bare Cu(100) surface, ordered monolayer of the phosphonic acid C4H11O3P (R-PO(OH)2 → RPO3* + H2, R = butyl), 4.51 molecules per nm², 2 per cell by BEEF-vdW on rev-vdW-DF2 geometries (remark: not checked against measurements) -> ΔE_rxn per molecule (vs uncoated surface + gas, negative if favourable) -0.71 eV, bare-surface work function Φ0 4.73 eV
amorphous gallium zinc oxide with an atomic Ga:Zn ratio of 1:5, O atom (bonded to 3 Ga and 1 Zn; to 1 Ga and 3 Zn without the defect; 2.38 Å from the defect) at an O vacancy holding one H (charge -1; as H on metal; the missing O was bonded to 2 Ga and 1 Zn; nearest metals Ga at 1.7 Å, Zn at 1.8 Å, Ga at 2.5 Å, Zn at 3.1 Å and Zn at 3.3 Å) by HSE06 on r²SCAN geometries (remark: such values missed their lab check; a learned potential made the glass; metals trap two of the electrons, and in HSE06 such forms are almost never as stable as charge +1) -> ¹⁷O QCC (C_Q) 2.62 MHz